First-principles data

r2SCAN+rVV10 run on C18H28MnN6O2S2 [P-1] finished: convex hull distance ΔE_hull = 181 meV per atom, cohesive energy = 4.53 eV per atom, calculated density = 1.45 g/cm3
r2SCAN+rVV10 run on C11H9N5O6 [P-1] finished: convex hull distance ΔE_hull = 402 meV per atom, cohesive energy = 4.94 eV per atom, calculated density = 1.72 g/cm3